Computed values

According to DFT-LDA, the (010) face of orthorhombic BeZnS2 (Pmc21, No. 26) (6.3 Å film) (remark: doubtful: it includes the strain energy of another functional's geometry) has a surface formation energy of 0.66 J/m^2.
At the r2SCAN+D3(BJ) level, As4SeS3Br4 (Cm) shows a formation energy from the elements of -0.41 eV/atom.
According to HSE06 hybrid DFT, the (101) face of tetragonal Ta4IrCo (P4/mcc, No. 124) (5.9 Å film) has a calculated energy gap of 0.00 eV.
At the optB86b-vdW level, Ti4IrCo (P4/mmm) shows a D(E) averaged from about 0.4 eV below to about 0.4 eV above E_F of 0.814 states/eV per atom and a largest single-site spin moment (m_max) of 0.000 μ_B.